First-principles data

Within r2SCAN with half a core hole, an O atom (neighbours Ga at 1.84 Å (which has 4 O), In at 2.06 Å (6 O), Zn at 2.07 Å (5 O)) in amorphous In-Ga-Zn oxide (In:Ga:Zn = 2:3:1) (defect-free, quenched sample 5, rearranged to a lower form, 1 eV broadening, energy scale calibrated to ZnO's measured peak) (remark: not checked against measurements; a learned potential made the glass) is found to have a peak absorption cross section at the oxygen K edge (1st peak out of 4) of 0.97 Mb, a cross section at the 2nd of 4 maxima in the O K-edge NEXAFS of 1.05 Mb, an O K-edge absorption cross section at the 3rd of 4 peaks of 0.51 Mb and an O K-edge absorption cross section at the 4th of 4 peaks of 0.57 Mb.
The Te-H pair (Te(P)–H(i)) in zinc-blende GaP [F-43m] (charge +1, spin 1/2, about Cs symmetry, nucleus: P with 1 H at 1.50 Å and 4 Ga at 2.36 to 2.62 Å, 2.62 Å from the atom with the most spin) was studied in HSE06 (remark: this charge is never the stable one; the isotropic part lacks core polarization), where its ³¹P HFC A_xx (principal value of smallest magnitude) equals 56.0 MHz, its intermediate-magnitude principal value of the ³¹P hyperfine tensor equals 94.5 MHz and its ³¹P principal hyperfine coupling constant (largest in magnitude) equals 95.5 MHz.
Within PBEsol on r2SCAN+rVV10 geometries, (001)-oriented polar orthorhombic Hf0.5Zr0.5O2 (space group Pca2_1) between short-circuited oxygen-terminated RuO2(100) electrodes (10 cation planes thick, ordered alloy, rutile RuO2 strained to fit the film, abrupt single-domain model, polarization counted from cubic fluorite) (remark: the same calculation in HSE06 missed its lab check; sensitive to spin) is found to have an electron Schottky barrier height with polarization pointing away from the interface of 3.10 eV, an electron SBH at the interface on the head side of the polarization vector of 1.63 eV, a hole Schottky barrier height with polarization pointing away from the interface of 0.92 eV and a hole barrier Φ_h at the interface with positive bound polarization charge of 2.39 eV.
NH3-assisted hydrolysis of the Si–C bond in Si(OH)F2-CH3 (a low-k organosilicate cluster model) in aqueous solution (3 additional explicit water molecules, 1 M etchant, associative mechanism) was studied in PBE0-D3(BJ)/SMD//B3LYP-D4 (remark: this method missed its lab check), where its reactant-complex free energy at 25 °C, referenced to the free reactants equals 3.1 kJ mol⁻¹, its ΔG‡(TS1) vs. separated reactants (Si–O formation + H transfer, 25 °C) equals 45.8 kJ mol⁻¹, its Gibbs free energy of the intermediate (adduct) relative to the separated reactants at 25 °C equals 8.5 kJ mol⁻¹, its free energy of the second transition state (Si–C bond breaking and hydrogen transfer) relative to the isolated reactants at 25 °C equals 143.6 kJ mol⁻¹ and its Gibbs energy ΔG of the post-reactive complex relative to the reactants at infinite separation (25 °C) equals -79.0 kJ mol⁻¹.
Within DD-RSH-CAM, an interstitial Mn atom in wurtzite CdS [P63mc] (remark: this charge state isn't settled) is found to have a nearest-neighbour Mn–S distance, charge state +2 of 2.62 Å.
Within r2SCAN+rVV10, antipolar o-ZrO2 (Pbca) with Ce substituted at 12.5% of the cation sites (lattice-matched to the polar phase's (001) plane under -2% biaxial strain, own minimum-energy orientation, cation disorder from a single Zr28Ce4O64 SQS) (remark: not checked against measurements) is found to have an energy relative to the polar orthorhombic Pca2_1 film of -33.2 meV per formula unit.
As_Ga near the HfO2/GaAs(110) interface (site 1.1 Å inside GaAs from interface 2, where the lower (110) face of GaAs meets HfO2, with 3 As and 1 O nearest neighbours) was studied in HSE06 (remark: one site in one model; a metastable level; includes a wider rearrangement of the stack; not converged with the cell's size; this method missed its lab check), where its thermodynamic charge transition level ε(0/-1) referenced to the GaAs valence band maximum equals 1.18 eV, its (0/-1) charge transition level below the CBM of GaAs equals 0.07 eV, its thermodynamic transition level ε(0/-1) relative to the valence band maximum of amorphous HfO2 equals 4.29 eV and its E_C − E_t (0/-1, a-HfO2) equals 1.26 eV.
A Ga atom (bonded to 4 O and 1 H; to 4 O without the defect; 1.77 Å from the defect) at an O vacancy with two H 4.2 and 7.2 Å away (charge +2; as one H on metal and a hydroxyl; the missing O was bonded to 3 Ga; the metals nearest to the vacant site are Ga at 1.9 Å, Ga at 2.2 Å, Ga at 2.3 Å, Ga at 3.0 Å and Ga at 3.0 Å) in amorphous In-Ga mixed oxide with a molar In-to-Ga ratio of 1:5 was studied in r2SCAN (remark: such values missed their lab check; a learned potential made the glass), where its NQCC C_Q for Ga-71 equals -8.8 MHz and its η (EFG) equals 0.36.
Within r2SCAN ΔSCF on r2SCAN+rVV10 geometries, an F atom (in C5HF6O2; bonded to C, and to Ga of the surface) of reacted hexafluoroacetylacetone (enol) (split into C5HF6O2 (on Ga and N) and H (on N)) on clean GaN(10-10) (coverage 1.01 × 10¹⁴ cm⁻²) (remark: its lab check passed, but had no case like this; other products may be lower) is found to have a F 1s binding energy (referenced to the vacuum level of the adsorbate-free surface, calibrated to one measured line) of 692.58 eV.
The P-Sn pair (P(Si)–Sn(Si)) in low quartz (SiO2) (total spin moment of 0 μB in the +1 charge state and 1 μB in the 0 charge state) was studied in r2SCAN (remark: other motions may carry the capture; one vibration describes it poorly; such barriers missed their lab check, and real ones can be far lower), where its Marcus electron-capture barrier, q = +1 equals 0.11 eV.
The recoil ejection of Hf from the surface of hydroxylated monoclinic HfO2(-111), with 2.3 terminal OH and 2.3 bridging OH per nm² (kick along the outward normal to the Hf atom, which has 6 Hf-O bonds to the surface and lies 2.28 Å below the highest atom, 1.31 nm² cell at 0 K) was studied in r2SCAN molecular dynamics (remark: not checked against measurements), where its estimated outward kinetic energy of the ejected HfO2(OH) after a recoil of 22.49 eV equals 0.68 eV and its estimated outward kinetic energy of the ejected HfO(OH)2 after a recoil of 34.74 eV equals 14.41 eV.
Within ωB97X-D3(BJ), the product complex of the gas-phase ligand exchange Rh(Me-amd)(CO)2 + Al(CH3)3 → Rh(CH3)(CO)2 + Al(Me-amd)(CH3)2 (singlet; Me-amd: N,N'-dimethylacetamidinate) is found to have a relative entropy at 298 K and 1 bar (vs. separated reactants) of -200.1 J/(mol K), a bond length d_Rh–Al of the additional bond between the two reacting species of 2.46 Å, a Rh-Al Mayer bond order (extra bond between the reactants) of 0.45 and an overall charge on the first reactant's atoms by Hirshfeld (stockholder) partitioning of 0.25 e.
Within ωB97X-D3(BJ), the gas-phase protolysis MoOCl3I + HI → MoOCl2I2 + HCl is found to have a Δ‡S at 298 K and 1 bar (singlet PES, referenced to separated reactants) of -159.4 J/(mol K) and a ZPE contribution to ΔH‡ relative to the separated reactants on the singlet surface of 0.1 kJ mol⁻¹.
Within PBEsol, the band of the rock of CH3 bonded to N (mixed with the antisymmetric N-C stretch of CH3 bonded to N; the 4th highest in wavenumber of 4 such; one mode per cell) at the reacting site after the step N-H* + SiMe3(NMe2) → N-SiMe2(NMe2)* + CH4 on β-Si3N4(0001) covered with NH2 (6.0 nm⁻²) and NH (6.0 nm⁻²) (simulation cell of 1.5 nm²) (remark: not checked against measurements; the product may have lower forms; rough, from few k-points) is found to have an I_IR per cell (in-plane, x + y) of 0.9 km/mol.
Within r2SCAN with HSE06 band edges, Ta on Ga's site in Ga7AlAs8 [F-43m] (an ordered alloy, on the 4a site with 4 As neighbours at a mean 2.46 Å) (remark: spin-orbit coupling matters here, and is left out; less sure for a partly filled d or f shell) is found to have a transition level ε(+/0) measured from the VBM of 0.60 eV and a transition level ε(+/0) measured down from the CBM of 0.88 eV.
SiH3Cl on (010)-oriented ScSi with a mixed Sc/Si terminating layer (crystal axes chosen so that c < a < b) was studied in rev-vdW-DF2 (remark: some starts fell apart, so it may be short-lived), where its shortest bond from adsorbate Si to surface Si equals 2.53 Å, its nearest-neighbour Si_ads–Sc_surf distance equals 2.79 Å, its nearest-neighbour H_ads–Sc_surf distance equals 2.17 Å, its r_max(Si–H), adsorbate-internal bonds equals 1.71 Å and its internal Si-Cl bond length of the adsorbate equals 2.15 Å.